Calculated properties

With TASK on r2SCAN geometries, we obtain for the F-43m InP host with zirconium incorporated at 3.12% of the indium lattice positions (6.1×10²⁰ cm⁻³) (periodic array of neutral dopants, undoped r2SCAN+rVV10 lattice, site symmetry -42m, no SOC) (remark: not checked against measurements; another form is close in energy, and other methods may prefer it) a ΔE_VBM (doped minus undoped, host cores aligned) of -0.093 eV, a Bloch character retained by the valence band edge of 93 %, a projection of the VBM state onto Zr of 1.7 %, a valence band edge spin splitting (minority minus majority) of 0.012 eV, a ΔE_C on doping (host-core aligned) of 0.050 eV and a remaining spectral weight at the bottom of the conduction band of 94 %.